Computed values

| Formula | Space group | Method | Atomic volume [Å³/atom] |
|---|---|---|---|
| BiTbTe | P4/nmm, tetragonal | r2SCAN+rVV10 | 30 |
| Ba2TaNbC2N2 | Pmma | r²SCAN | 18 |
| Na2SbOF5 | Pca21 | r2SCAN+rVV10 | 14 |
| NaPa3O8 | R-3m | r2SCAN+rVV10 | 13 |
| Al14Sr12O32Te | I-4, tetragonal | r²SCAN | 16 |
| RbSiF5 | P212121, orthorhombic | r2SCAN+rVV10 | 14 |
| Ru8Bi2BaO24 | P21/m, monoclinic | r2SCAN+rVV10 | 13 |
| Ti2CrFeAc2Ba2O12 | I-42d, tetragonal | r²SCAN | 13 |